First-principles data

[r²SCAN] LaPtSbO6 [P312, no. 149], ε_biax = -2.4% in the (10-10) plane: calculated band gap = 2.73 eV